First-principles data

Mo0.238V0.762Si2 (P6222), random alloy / r2SCAN meta-GGA / E_form -0.46 eV atom⁻¹
Y0.1Sc0.9VO4 (I4_1/a, #88), random solid solution / r2SCAN meta-GGA / E_form -3.13 eV atom⁻¹